Computed values

clean (0001) surface of cobalt, reaction CoCp(CO)2 → Co(CO)2* + C5H5* (CoCp(CO)2 = dicarbonyl(cyclopentadienyl)cobalt), 0.84 nm² supercell
functional: r2SCAN+rVV10
remark: a structure isn't fully relaxed; an unconfirmed saddle; other bonds change too
Co-C interatomic distance at the TS geometry (min. of 5 bonds broken in the reaction): 2.87 Å
longest cobalt–carbon distance in the transition state among the 5 such bonds broken in the reaction: 4.87 Å
lower bound on the saddle-point imaginary frequency: 25 cm⁻¹